First-principles data

r2SCAN meta-GGA run on Pt₂Ti₄N₃ (P-3m1), (11-20) surface finished: adsorption energy E_ads of F at the r2SCAN level = -2.83 eV